Rb2ZrCl4Br2 (space group C2/m), (010) slab, 14.5 Å thick film
functional: hybrid DFT (HSE06)
IP: 7.81 eV

Hf2SSe3 (space group P2/m), As substituting for S, 1 in 4
functional: HSE06+D3(BJ)
ΔE_sub: 3.00 eV

BaAg2Al2 (space group P4/nmm)
functional: HSEsol
near-Fermi-level density of states (DOS, window half-width ≈ 0.2 eV): 0.553 states/eV per atom

Ca2MgO3 (space group Immm), (001) slab, 9.8 Å thick film
functional: DFT-LDA
IP: 3.77 eV

AsP5 (space group Cm)
functional: sX-LDA
computed minimum vertical band gap: 0.546 eV
hole effective mass mh* harmonically averaged over directions: 0.393 m0

Pt2AuCu (space group R-3m), (11-20) slab, 12.4 Å thick film
functional: hybrid DFT (HSE06)
computed bandgap energy: 0.00 eV

Cu3Sn (space group P6_3/mmc), Pd_Cu, 1 of 18 replaced
functional: DFT-LDA
near-Fermi-level density of states (DOS, window half-width ≈ 0.4 eV): 0.279 states/eV per atom

Cs2SrMnBr6 (space group P-3m1), (10-10) slab, 13.3 Å thick film
functional: SOGGA
IP: 4.85 eV